At the r²SCAN level, cubic zirconium carbide (uniaxial [111] strain of +1%) shows a lattice constant a of 4.721 Å, a density of 6.518 g/cm³, a mean distance to the nearest neighbour of 2.360 Å, a shortest distance from C to its first shell of neighbours of 2.360 Å, a longest distance from C to its first shell of neighbours of 2.360 Å and a mean transverse strain of -0.202 %. When unstrained ZrC (cubic face-centered, Fm-3m) is measured, the density is 6.6 g/cm³. When unstrained ZrC (face-centred cubic, Fm-3m) is measured, a = 4.69 Å.